Calculated properties

Within r²SCAN, Y₆Ru₅Zn [Immm, No. 71] is found to have a ħω_p (intraband, unscreened) of 4.44 eV, a lowest of the three principal unscreened plasma energies of 4.30 eV, a lowest plasmon frequency of 11.40 eV, a plasmonic FOM (−Re ε/Im ε) at 633 nm of 0.35, a total solar absorptance of an opaque surface of 40 % and a VLT (10 nm film) of 36 %.